DFT results

## GaAl2P3 (space group Cmc21), (110) surface, 7.6 Å film
SevenNet-l3i5 (machine-learned potential) results
surface energy: 0.79 J/m^2

## tetragonal BaMnCoP<sub>2</sub> (space group I-4m2), (100) surface, thickness t = 3.8 Å
r2SCAN+rVV10 results
remark: doubtful: it includes the strain energy of another functional's geometry
surface energy: 1.15 J/m^2

## orthorhombic CaZrO<sub>3</sub>, (001) surface, thickness t = 8.3 Å
HSE03 results
remark: doubtful: it includes the strain energy of another functional's geometry
surface energy: 1.24 J/m^2

## hexagonal MgAl<sub>2</sub>B<sub>6</sub> (space group P6/mmm), (10-10) surface, thickness t = 13.6 Å
MS-B86bl results
remark: doubtful: it includes the strain energy of another functional's geometry
surface energy: 2.73 J/m^2

## SrAuZnSi2 (space group I-4m2), (100) surface, 8.5 Å film
SevenNet-l3i5 (machine-learned potential) results
surface energy: 0.59 J/m^2

## tetragonal HfMn<sub>4</sub>As<sub>2</sub> (space group P4<sub>2</sub>/mnm), (001) surface, thickness t = 9.4 Å
HSE06 results
remark: doubtful: it includes the strain energy of another functional's geometry
surface energy: 0.20 J/m^2

## monoclinic Y<sub>4</sub>Co<sub>4</sub>Ga (space group C2/m), (010) surface, thickness t = 8.0 Å
PBEsol results
surface energy: 1.51 J/m^2

## orthorhombic TiW (space group Cmme), (110) surface, thickness t = 3.9 Å
BEEF-vdW results
remark: doubtful: it includes the strain energy of another functional's geometry
surface energy: 2.77 J/m^2

## MgPdAu6 (space group Fmmm), (110) surface, 4.7 Å film
r2SCAN results
surface energy: 0.92 J/m^2

## tetragonal Pd<sub>7</sub>In (space group I4/mmm), (100) surface, thickness t = 3.9 Å
HSE06 results
remark: doubtful: it includes the strain energy of another functional's geometry
surface energy: 1.45 J/m^2

## tetragonal TiRu<sub>5</sub>Al<sub>4</sub> (space group P4/mmm), (110) surface, thickness t = 6.4 Å
PBEsol results
surface energy: 2.60 J/m^2

## tetragonal VSn (space group I4/mmm), (101) surface, thickness t = 12.4 Å
PBEsol results
surface energy: 1.58 J/m^2

## monoclinic LaGa<sub>3</sub> (space group C2/m), (001) surface, thickness t = 20.8 Å
LDA results
remark: doubtful: it includes the strain energy of another functional's geometry
surface energy: 1.20 J/m^2

## TiMn2O6 (space group P-31m), (10-10) surface, 16.5 Å film
GAM results
remark: not the ground state; doubtful: it includes the strain energy of another functional's geometry
surface energy: 1.31 J/m^2

## tetragonal TlHBr<sub>2</sub> (space group I4/mcm), (100) surface, thickness t = 14.7 Å
SevenNet-0 (machine-learned potential) results
remark: doubtful: the reference from which the result counts may be unsound
surface energy: -0.04 J/m^2

## tetragonal MgPt<sub>2</sub>In (space group I4/mmm), (100) surface, thickness t = 6.2 Å
r2SCAN+rVV10 results
surface energy: 1.55 J/m^2